Calculations on a (1 0 0) slab of AuPt$_2$ (space group I4/mmm, tetragonal) (7.0 Å film) with HSE06 yield a DOS within ~0.2 eV of E$_F$ of 0.717 states/eV per atom.